compound & symmetry & system & functional & remark & result \\
\hline
gas-phase reaction Mg(dmp)2 → Mg(dmp) + dmp & - & dmp: 3-dimethylaminopropyl & PBE0-D3(BJ) & - & R(Mg-C_LG) in the reactant, LG = leaving group 2.147 Å; R(Mg-N_LG) in the reactant, LG = leaving group 2.266 Å; total Wiberg-Mayer bond order to the leaving ligand 0.46; QTAIM charge of the leaving ligand in the reactant -0.81 e; electronic dissociation energy to frozen fragments 366 kJ mol⁻¹ \\
the gas-phase reaction Hf(OMe)4(NH3) → Hf(OMe)4 + NH3 & - & - & a collision-limit estimate on ωB97M(2)//PBE0-D3(BJ) & not checked against measurements & log10(k∞,max/s⁻¹) at 200 °C 9.9; log10(k∞,max/s⁻¹) at 300 °C 10.9; log10(k∞,max/s⁻¹) at 400 °C 11.7 \\
gas-phase IrCl(CO)₃···AlH₃ adduct formed prior to ligand exchange to IrH(CO)₃ and AlH₂Cl & - & spin singlet & ωB97X-D3(BJ) & - & r_Ir–Cl (bond cleaved in the reaction) 2.31 Å; Mayer bond order of the reaction's scissile Ir–Cl bond 0.79; r_Al–H (bond cleaved in the reaction) 1.60 Å; Mayer bond order of the reaction's scissile Al–H bond 0.93; Ir-H internuclear distance for the bond formed in going from reactants to products 3.24 Å; Ir-H Mayer bond order (bond formed by the reaction) 0.00 \\
polar orthorhombic (Pca21) HfO2 with Mg on 3.12% of the cation sites and compensating vacancies on 1.56% of the O sites & - & (111) film at -3% biaxial strain, one quasi-random Hf31MgO63 cell & DFT (LDA) & not checked against measurements & one third of the trace of the static dielectric tensor at fixed strain 20.1; through-thickness static dielectric constant at fixed strain 21.9; mean electronic dielectric constant 5.10; static dielectric tensor component ε11 at fixed strain, with 1 along the long axis a 17.6; static dielectric tensor component ε22 at constant strain 21.1; εc at fixed strain (static, polar axis) 21.7 \\
cubic elemental tantalum & Im3̄m, no. 229 & freestanding 0.7-nm-thick (110)-oriented thin film, 3 ML thick & RPBE on rescaled r²SCAN geometries & - & N(EF) 1.39 states/(eV atom) \\
AlF* → Al* + F* on W(110) & - & - & RPBE//rev-vdW-DF2 & this method puts whole depositions too far uphill & reaction energy with each species adsorbed separately 1.05 eV \\
zinc-blende ZnSe & - & Ge substituting for Zn & DD-RSH-CAM & a charge may not be stable & zero-phonon line for electron capture in charge state +2 1.57 eV; relaxation energy for electron capture in charge state +2 0.61 eV; mean phonon energy Eph for capture of an electron by the +2 charge state 25 meV; S (Huang–Rhys, lower bound) for e⁻ capture at q = +2 24.7; classical barrier for nonradiative electron capture in the +2 charge state 0.37 eV; free-to-bound emission peak (radiative electron capture, initial q = +2) 0.96 eV \\
rutile-type TiO₂–SiO₂ superlattice with (100) interfaces & - & 1/3 cation-layer period, stress-free, P2/m symmetry, axes of the parent rutile cell & r²SCAN+rVV10 & this method missed its lab check; undoped rutile TiO2 comes out much too soft & ω_soft (E ∥ a) 309 cm-1; polar soft-mode frequency ωSM along b 309 cm-1; soft-mode frequency along the c axis 125 cm-1; ratio of the soft-mode dielectric strength to the ionic permittivity along a 0.17; soft-mode fraction of the ionic dielectric tensor component ε_ion,bb 0.41; fractional soft-mode contribution to ε_ion along c 0.78 \\